DFT results

trigonal BeS (beryllium sulfide) (No. 164), -1% isotropic strain within the (0001) plane by HSE06+BSE → binding energy E$_b$ of the lowest-energy direct exciton 0.611 eV, E$_X$ (lowest bright state) 5.471 eV, n at 589 nm including e–h interaction 2.334
trigonal CsPbBiCl$_6$ (No. 149) by DFT-r2SCAN → lattice parameter a 7.372 Å, unit-cell parameter c 7.537 Å, mass per unit volume 3.566 g/cm3, average nearest-neighbor distance ⟨d$_{NN}$⟩ 2.837 Å
Sr2RhZn (Amm2) by vdW-DF2 → atomic volume 30.0 Å³ per atom
orthorhombic GaAl$_2$As$_3$ (No. 21) by DFT (LDA) → isotropic aggregate V$_P$ 5.534 km s⁻¹, transverse acoustic velocity v$_T$ in polycrystalline form 3.124 km s⁻¹, Debye temperature from elastic constants 367.2 K